rev-vdW-DF2 predicts that a bilayer of α-In2Se3 (fourfold side up) on α-In2Se3 (fourfold side down) in AbBcA AcBbA stacking (in-plane lattice strained -4% along both axes, site letters run upward, cations lowercase and anions uppercase) (remark: not checked against measurements; a layer's own planes slip at some shifts, so it may keep its form only by symmetry; sensitive to the choice of valence shells) has a stacking energy ΔE_stack relative to the AbBcA BaCcB registry of 88.61 meV per unit cell and an interlayer distance between facing atomic planes of 3.742 Å.